DFT results

We ran r2SCAN + T-matrix and Boltzmann transport on interstitial P in β-Si3N4 (P63/m) (charge +2, 1 unpaired electron, no free-carrier scattering, 1e20 defects/cm³, averaged over directions) (remark: this method missed its lab check on dopants that give free carriers; the defect's scattering is probably a little low; leaves out scattering by the defect's spin or reorientation; this method makes the pure crystal's conductivity far too high) and found that its kL (T = 200 K) is 147 W/(m·K), its kL (T = 400 K) is 79.7 W/(m·K) and its kL (T = 600 K) is 55.6 W/(m·K). When the [Mg(C₆H₅O₂)(H₂O)₄]⁺ cation in water (octahedral, singlet, ligand bound by 1 phenolic O and 1 phenolic OH, protonated at coordinated phenolic O; ligand, in any protonation state: catecholate) is calculated with B3LYP-D4/C-PCM with no outer waters, the highest harmonic frequency is 3840 cm^-1.